DFT results

PBEsol on HSE06 geometries gives Mg on Ga's site next to a vacancy of N in wurtzite GaN [P63mc] (charge +1, spin 1/2, about Cs symmetry, nucleus: Ga with 4 N at 1.93 to 2.00 Å, 6.25 Å from the atom with the most spin) (remark: this charge is never the stable one; rough, as it's sensitive to the k-mesh; the isotropic part lacks core polarization) a gallium-69 contact hyperfine constant of 33.7 MHz and a ⁶⁹Ga anisotropic hyperfine parameter b (A∥ = a + 2b) of 1.44 MHz.
DD-PBE0 on HSE06 geometries predicts that nitrogen substituting for oxygen complexed with lithium substituting for zinc (NO–LiZn) in ZnGaInO$_4$ [No. 10] (Ga and Zn ordered in rows, charge -1, spin 1/2, on the O site with 2 Ga and 2 Zn at a mean 2.03 Å, about Cs symmetry, nucleus: Ga with 4 O at 1.88 to 2.09 Å and 1 N at 1.90 Å, 1.9 Å from the atom with the most spin, mean of 2 alike) (remark: the isotropic part lacks core polarization) has a gallium-69 contact hyperfine constant of -132 MHz and a ⁶⁹Ga anisotropic hyperfine parameter b (A∥ = a + 2b) of 1.49 MHz.
PBEsol on HSE06 geometries predicts that cobalt substituting for gallium (CoGa) in beta-Ga$_2$O$_3$ [No. 12] (charge -1, spin 3/2, on the Ga site with 6 O at a mean 2.00 Å, about Cs symmetry, nucleus: Ga with 6 O at 1.89 to 2.12 Å, 3.02 Å from the atom with the most spin, mean of 2 alike) (remark: the isotropic part lacks core polarization) has a gallium-69 contact hyperfine constant of -17.6 MHz and a ⁶⁹Ga anisotropic hyperfine parameter b (A∥ = a + 2b) of 0.54 MHz.